Computed values

Mn2FeGaO6 [P1]
functional: r2SCAN+U
Ga 4p electron count per atom (filled states): 0.7
gallium 4p band centre (filled states only, valence band top at zero): -5.37 eV
O 2p electron count per atom (filled states): 5.1
oxygen 2p band centre (filled states only, valence band top at zero): -4.10 eV

rhombohedral AcB<sub>4</sub>Fe<sub>3</sub>O<sub>12</sub> [#155]
functional: r2SCAN+U
B 2p electron count per atom (filled states): 1.0
boron 2p band centre (filled states only, valence band top at zero): -4.75 eV
O 2p electron count per atom (filled states): 5.0
oxygen 2p band centre (filled states only, valence band top at zero): -3.16 eV

hexagonal Nb<sub>4</sub>ScTe<sub>8</sub> [#194]
functional: r2SCAN+rVV10
Te 5p electron count per atom (filled states): 4.2
Te 5p-band center vs. E<sub>F</sub> (occupied states): -3.21 eV

Cs2HgTiS4 [Fddd]
functional: r2SCAN+rVV10
Cs 5p electron count per atom (filled states): 6.0
cesium 5p band centre (filled states only, valence band top at zero): -7.47 eV
Hg 5d electron count per atom (filled states): 9.9
mercury 5d band centre (filled states only, valence band top at zero): -6.25 eV
Ti 3d electron count per atom (filled states): 2.7
S 3p electron count per atom (filled states): 4.9

K3UNb2O9 [P-3m1]
functional: r2SCAN+U
Nb 4d electron count per atom (filled states): 2.5
niobium 4d band centre (filled states only, valence band top at zero): -4.33 eV
O 2p electron count per atom (filled states): 4.8
oxygen 2p band centre (filled states only, valence band top at zero): -2.86 eV

monoclinic CdO<sub>8</sub>Te<sub>2</sub>U [#12]
functional: r2SCAN+rVV10
Cd 4d electron count per atom (filled states): 9.9
cadmium 4d band centre (filled states only, valence band top at zero): -6.56 eV
U 6d electron count per atom (filled states): 1.7
uranium 6d band centre (filled states only, valence band top at zero): -3.67 eV
U 5f electron count per atom (filled states): 2.6
uranium 5f band centre (filled states only, valence band top at zero): -1.97 eV

α-LiUO2(PO4) [P-1]
functional: DFT-r2SCAN
U 6d electron count per atom (filled states): 1.7
uranium 6d band centre (filled states only, valence band top at zero): -3.41 eV
U 5f electron count per atom (filled states): 2.6
uranium 5f band centre (filled states only, valence band top at zero): -1.69 eV
P 3p electron count per atom (filled states): 1.0
phosphorus 3p band centre (filled states only, valence band top at zero): -4.93 eV

tetragonal Ge<sub>4</sub>IrNi<sub>3</sub>Sr<sub>2</sub> [#115]
functional: DFT-r2SCAN
Ni 3d electron count per atom (filled states): 8.9
Ni 3d-band center vs. E<sub>F</sub> (occupied states): -1.95 eV
Ir 5d electron count per atom (filled states): 8.2
Ir 5d-band center vs. E<sub>F</sub> (occupied states): -3.12 eV
Ge 4s electron count per atom (filled states): 1.5
Ge 4s-band center vs. E<sub>F</sub> (occupied states): -8.90 eV

C4H16CoN11O3 [C2/c]
functional: r2SCAN+rVV10
N 2p electron count per atom (filled states): 3.4
nitrogen 2p band centre (filled states only, valence band top at zero): -5.71 eV
H 1s electron count per atom (filled states): 0.6
hydrogen 1s band centre (filled states only, valence band top at zero): -6.49 eV

orthorhombic CrTaV [#74]
functional: DFT-r2SCAN
Ta 5d electron count per atom (filled states): 4.0
Ta 5d-band center vs. E<sub>F</sub> (occupied states): -2.04 eV
V 3d electron count per atom (filled states): 3.9
V 3d-band center vs. E<sub>F</sub> (occupied states): -1.75 eV
Cr 3d electron count per atom (filled states): 5.2
Cr 3d-band center vs. E<sub>F</sub> (occupied states): -1.82 eV

GdH2 [Fm-3m]
functional: DFT-r2SCAN
Gd 5d electron count per atom (filled states): 2.1
Gd 5d-band center vs. E<sub>F</sub> (occupied states): -3.14 eV
Gd 4f electron count per atom (filled states): 7.0
Gd 4f-band center vs. E<sub>F</sub> (occupied states): -5.54 eV
H 1s electron count per atom (filled states): 1.1
H 1s-band center vs. E<sub>F</sub> (occupied states): -4.89 eV

Sc4Ir5In [P4/mmm]
functional: DFT-r2SCAN
In 5p electron count per atom (filled states): 2.2
In 5p-band center vs. E<sub>F</sub> (occupied states): -4.60 eV